Calculations on LiCuBi<sub>2</sub>S<sub>6</sub> (space group R3, #146) (+1.2% biaxial strain parallel to (0001)) with PBEsol yield a density of states within about 0.2 eV of the Fermi level of 0.685 states/eV per atom, an energy relative to the unstrained cell of 1.153 meV/atom and a mean in-plane stress, positive in tension of 0.804 GPa. With PBEsol, we obtain for MoRu (space group P-6m2, #187) (+1.6% biaxial strain parallel to (0001)) a density of states within about 0.2 eV of the Fermi level of 1.002 states/eV per atom, a mean Fermi velocity of 4.657 10⁵ m/s, an energy relative to the unstrained cell of 13.15 meV/atom and a mean in-plane stress, positive in tension of 8.691 GPa. With PBEsol, we obtain for Ni<sub>2</sub>NBr (space group P-4m2, #115) a density of states within about 0.2 eV of the Fermi level of 0.707 states/eV per atom. Calculations on potassium hexachlorotungstate(IV) (space group Fm-3m, #225) with PBEsol yield a density of states within about 0.2 eV of the Fermi level of 1.063 states/eV per atom, a shear modulus (Hill average) of 8.13 GPa, a Young's modulus (Hill average) of 20.97 GPa, an elastic constant C11 of 24.21 GPa, an elastic constant C12 of 12.84 GPa and an elastic constant C44 of 10.33 GPa. Calculations on PdPt<sub>2</sub> (space group P-3m1, #164) (constrained to the PdNi<sub>2</sub> lattice) with PBE yield a density of states within about 0.2 eV of the Fermi level of 1.228 states/eV per atom and a mean Fermi velocity of 4.830 10⁵ m/s. With PBE, we obtain for Sr<sub>2</sub>TiNbO<sub>6</sub> (space group I4/m, #87) (+3% biaxial strain parallel to (001)) a density of states within about 0.2 eV of the Fermi level of 0.235 states/eV per atom, an energy relative to the unstrained cell of 20.54 meV/atom and a mean in-plane stress, positive in tension of 8.555 GPa. With LDA, we obtain for TaNiH (space group Amm2, #38) a density of states within about 0.2 eV of the Fermi level of 0.665 states/eV per atom and a mean Fermi velocity of 4.412 10⁵ m/s. With rev-vdW-DF2, we obtain for MoPtSeTe3 (space group P3m1) a density of states within about 0.2 eV of the Fermi level of 0.527 states/eV per atom.